Computed values

Crystal; Symmetry; Case; Functional; Result
Cu; Fm-3m; free-standing 2.28 nm thick (110) film, 18 atomic layers, 300 K, current along [1-10], by projection on atomic spheres; DFT-r2SCAN; "proportion of the total ballistic conductance G_bal in atomic plane 7, counting from the top 5.6 %; proportion of the total ballistic conductance G_bal in atomic plane 8, counting from the top 5.5 %; proportion of the total ballistic conductance G_bal in atomic plane 9, counting from the top 5.6 %"
cubic RuAl; Pm-3m; suspended (110)-oriented film, 0.63 nm in thickness,, 3-layer slab at 300 K, current in the [001] direction, from site projections within atomic spheres; DFT-r2SCAN; "fraction of the ballistic conductance carried by layer 1 from the top (Al/Ru) 33.4 %; fraction of the ballistic conductance carried by layer 2 from the top (Al/Ru) 33.2 %"
cubic CoSi2; Fm-3m; suspended (110)-oriented film, 0.75 nm in thickness,, 4-layer slab at 300 K, current in the [1-10] direction, from site projections within atomic spheres; DFT-r2SCAN; "fraction of the ballistic conductance carried by layer 1 from the top (Co/Si) 29.9 %; fraction of the ballistic conductance carried by layer 2 from the top (Co/Si) 20.1 %"